## cubic perovskite CaPdH3
phonons alone in r2SCAN, at 300 K results
mean free path of electrons at 300 K in r2SCAN: 41.1 nm

## MgZnSn [F-43m]
phonons alone in r2SCAN, at 300 K results
mean free path of electrons at 300 K in r2SCAN: 17.4 nm

## La2Al2I [P63/mmc]
phonons alone in r2SCAN, at 300 K results
mean free path of electrons at 300 K in r2SCAN: 9.3 nm

## BaMg2Ag4Si2 [P4/mmm]
phonons alone in r2SCAN, at 300 K results
mean free path of electrons at 300 K in r2SCAN: 12.8 nm

## LiPtTe [F-43m]
phonons alone in r2SCAN, at 300 K results
mean free path of electrons at 300 K in r2SCAN: 5.6 nm

## RuSb [Pnma]
phonons alone in r2SCAN, at 300 K results
mean free path of electrons at 300 K in r2SCAN: 2.6 nm

## ScIr2Al [Fm-3m]
phonons alone in r2SCAN, at 300 K results
mean free path of electrons at 300 K in r2SCAN: 152.3 nm

## Ti2VB4 [Imm2]
phonons alone in r2SCAN, at 300 K results
mean free path of electrons at 300 K in r2SCAN: 11.7 nm